Calculated properties

trigonal N2SrZn2 (P-3m1) | r2SCAN+rVV10 | average volume per atom: 13.4 Å3/atom
trigonal O6PSbSr (P312) | HSE06+BSE | lowest direct exciton binding energy: 0.913 eV | index of refraction at 589 nm (excitons included): 1.847